| Compound | Space group | Functional | per-atom electron population of the occupied Ge(4p) states | Mean energy of the filled germanium 4p states measured from the Fermi level [eV] |
|---|---|---|---|---|
| tetragonal Ge3La2Ni4Sn | No. 115 | r2SCAN | 3.1 | -3.12 |